Computed values

At the DFT-r2SCAN level, Mo6 Nb1 Ta1 Ti1 [P312] (ε_biax = -1.5% in the (0001) plane) shows a density of states N(E) averaged over approximately E_F ± 0.2 eV of 0.609 states/eV per atom, an elastic strain energy of 6.764 meV per atom and an average in-plane stress (σ_xx + σ_yy)/2 (tensile > 0) of -4.349 GPa.